| compound | space group | case | theory | remark | theoretical band gap [eV] |
|---|---|---|---|---|---|
| monoclinic Zr3Ir6FeCo2 | C2/m, no. 12 | - | LDA (VWN) | not the ground state | 0.0 |
| rhombohedral InB4NSb4 | R3m, no. 160 | - | HSE06 hybrid DFT | - | 0.0 |
| trigonal Li3CeBi2 | P-3m1, no. 164 | - | HISS | - | 0.4 |
| Sn2GeSi | P-4m2 | -1% biaxial strain in the (001) plane | LDA+SOC | - | 0.0 |
| monoclinic Zn2WO4 | C2/c, no. 15 | - | N12-SX | - | 2.0 |
| CdZrN2 | R-3m | - | AM05 | - | 1.7 |
| KNaTeBr6 | P312 | -0.5% uniaxial strain along [11-20] | MGGAC | - | 3.1 |
| trigonal Cs3F2Br | P-3m1, no. 164 | (10-10) plane strained biaxially by -3% | HSE12+SOC | - | 5.8 |
| orthorhombic HgCdZn2Se4 | Pmm2, no. 25 | - | r2SCAN meta-GGA | - | 0.7 |
| trigonal Ba2CaSe3 | P-3m1, no. 164 | - | HSE06 hybrid DFT | - | 2.8 |
| orthorhombic PdNO2Cl6 | Cmmm, no. 65 | pressurized to 1.5 GPa | HSE06+D3(BJ) | - | 0.0 |
| orthorhombic MgCd2Se2Te | Cmc21, no. 36 | - | HSE06 hybrid DFT | - | 1.5 |
| trigonal RbPbTlBr6 | P312, no. 149 | - | HSE06 hybrid DFT | - | 2.2 |
| tetragonal BeSiN2 | I-42d, no. 122 | - | HSE06 hybrid DFT | - | 6.3 |
| CsSrCO3F | P-6m2 | +1.5% biaxial strain in the (11-20) plane | DD-RSH-CAM | - | 9.0 |
| trigonal SrZrF6 | P312, no. 149 | - | r2SCAN meta-GGA | - | 7.9 |